First-principles data

Calculations on GeC [P42/mnm] with SOGGA11 yield an average volume per atom of 12 A^3/atom.
Calculations on tetragonal CaHfNbIr2 [I-4m2] with revTPSS yield an average volume per atom of 21 A^3/atom.
With r2SCAN+D4, we obtain for rhombohedral RbCd2BO3Br2 [R32] an average volume per atom of 27 A^3/atom.
With LDA, we obtain for monoclinic ordered In0.5Al1.5NAs [Cm] an average volume per atom of 16 A^3/atom.